Computed values

Task: estimate the harmonic transition-state theory on optB88-vdW//rev-vdW-DF2 result for the reaction Al(CH3)3Cl* → Al(CH3)2Cl* + CH3* on W(110) (remark: the same calculation in rev-vdW-DF2 missed its lab check on barriers; a bond is so stretched that an adsorbate may be little more than its pieces).
Answer: log10 of the rate constant of the forward reaction in s⁻¹ at 200 °C 12.2, log10 of the rate constant of the forward reaction in s⁻¹ at 300 °C 12.3 and log10 of the rate constant of the forward reaction in s⁻¹ at 400 °C 12.3